Calculated properties

At the r2SCAN level, Ca3ZnTa4N4O8 [P-42m] (remark: doubtful: the cell and its end members may not have kept one structure) shows an energy relative to the composition-weighted average of CaTaNO2 and ZnTaNO2 in their I4/mcm forms of 3.569 meV per atom.